Computed values

With GGA-PBEsol, we obtain for Mg2Y2LuIn [P-3m1] (-0.75% biaxial strain in the (0001) plane) a min. optical phonon freq. at Γ (imag. as negative) of 76.76 cm^-1.
With GGA-PBEsol, we obtain for Mg2CdZnTe2Se2 [Pmm2] (remark: without LO-TO splitting) a highest optical phonon frequency at Γ of 272 cm^-1.